Simulation summary

Within hybrid DFT (HSE06), La2ThO5 (R-3m) is found to have a calculated E_gap of 5.6 eV.

GaSi2P (Pmm2) was studied in hybrid DFT (HSE06), where its calculated E_gap equals 1.4 eV.

YCu6O8 (Fm-3m) was studied in DFT (r2SCAN), where its calculated E_gap equals 0.0 eV.

Within hybrid DFT (HSE06), pyrite-type PtP2 (Pa-3) is found to have a calculated E_gap of 1.7 eV.

Within r²SCANh, double perovskite LiBa2ReO6 (Fm-3m) is found to have a calculated E_gap of 3.1 eV.

SrPdHfTe3 (Cmcm) was studied in hybrid DFT (HSE06), where its calculated E_gap equals 0.0 eV.

Within DFT (r2SCAN), LiVBeH5 (C2/c) is found to have a calculated E_gap of 2.0 eV.

C3PO2 (P1) was studied in r²SCAN+rVV10, where its calculated E_gap equals 0.0 eV.